formula; system; functional; O Bader charge q (ground state) [e]; Bader charge difference Δq of O (defective minus pristine crystal) [e]
baddeleyite-type hafnium oxide; magnesium–yttrium defect pair (Mg_{Hf}–Y_{Hf}), charge -1, atom: O with 1 O at 1.50 Å, 1 Mg at 2.08 Å, 1 Hf at 2.21 Å and 1 Y at 2.85 Å, 2.1 Å from the defect; r²SCAN; -0.75; 0.54